* LiMg (space group P4/mmm): revPBE average volume per atom 21 A^3/atom
* moly disulfide (MoS2), nanosheet: non-SCC DFTB+LJ (tight binding) (remark: without LO-TO splitting) highest Γ-point phonon frequency 727 cm-1
* Ga2BiCl (space group P-6m2), at the lattice parameters of Ga2SbCl: rev-vdW-DF2 density of states N(E) averaged over approximately EF ± 0.2 eV 0.310 states/eV per atom
* famatinite-type Cu3AsSe4, -1% equibiaxial strain in (001): r2SCAN meta-GGA density of states N(E) averaged over approximately EF ± 0.2 eV 0.247 states/eV per atom, energy difference ΔE with respect to the unstrained lattice 1.098 meV/atom, average in-plane stress (σxx + σyy)/2 (tensile > 0) -0.779 GPa
* MgZnO2 (space group Cm), -0.75% equibiaxial strain in (001): DFT (PBEsol) lowest ω_opt(Γ) (< 0 if imaginary) 105.7 cm-1, average electronic part of the relative permittivity 3.734, orientationally averaged refractive index in the long-wavelength limit 1.932
* NbSn3S8, nanosheet, biaxially strained in plane by +0.5%: CHGNet 0.3.0 (machine-learned potential) energy difference ΔE with respect to the unstrained lattice 0.277 meV/atom, mean normal membrane stress (tension positive) 0.211 N/m
* aluminium antimonide (AlSb) (space group Cmcm), ε_[010] = -3%, uniaxial: revPBE density of states N(E) averaged over approximately EF ± 0.2 eV 0.376 states/eV per atom, energy difference ΔE with respect to the unstrained lattice 1.327 meV/atom, σ_uniaxial (tensile > 0) -0.721 GPa
* CrMnSeTe (space group P3m1), at the lattice parameters of CrFeSeTe: DFT-LDA density of states N(E) averaged over approximately EF ± 0.2 eV 0.967 states/eV per atom, average Fermi velocity 2.478 10⁵ m/s, spin polarisation near the Fermi level -16.56 %, highest spin moment of any atom 3.072 μ_B